First-principles data

| Formula | System | Theory | Remark | Result |
|---|---|---|---|---|
| free-standing (001) slab of polar orthorhombic (Pca21) Hf₀.₅Zr₀.₅O₂ with 6 cation layers | polar axis c, Hf and Zr in alternate planes, with 1 × (O added as a peroxide) on each face per 26 Å² cell, faces named by its polarization as cut | PBEsol on r2SCAN+rVV10 geometries | not checked against measurements; the film left that phase as it relaxed, and what it became depends on the search | surface excess energy per unit area relative to the parent crystal and gaseous O₂ at 0 K, averaged over both sides 1.411 J m⁻²; excess energy over the bulk monoclinic (P21/c) polymorph and free O₂ molecules at 0 K 443.9 meV per cation; vacuum level step across the film (positive-polarization side minus negative-polarization side) 0.00 eV |
| a free-standing (100) film of 6 cation layers cut from non-polar orthorhombic (Pbcn) HfO2 | indexed on a 4.9 × 5.7 × 5.2 Å cell, at -3% biaxial strain, bare | r2SCAN on r2SCAN+rVV10 geometries | not checked against measurements; the film left that phase as it relaxed, and what it became depends on the search | surface excess energy per unit area, averaged over both sides and referenced to the equally strained crystal 1.652 J m⁻²; total energy referenced to the zero-strain bulk monoclinic phase (space group P21/c) 620.0 meV per cation; absolute difference in E_vac between the top and bottom surfaces 0.00 eV |
| free-standing (011) slab of polar orthorhombic (Pca21) ZrO₂ with 8 cation layers | 1 by 2 cell, polar axis c, positive face takes up 3 OH⁻ and negative face an equal number of H⁺ per 76 Å² cell | PBEsol on r2SCAN+rVV10 geometries | not checked against measurements; includes the effect of the field from its faces' net charge; it may have no barrier to the lower form; only metastable | surface excess energy per unit area relative to the parent crystal and gaseous H₂O at 0 K, averaged over both sides 0.860 J m⁻²; excess energy over the bulk monoclinic (P21/c) polymorph and free H₂O molecules at 0 K 306.0 meV per cation |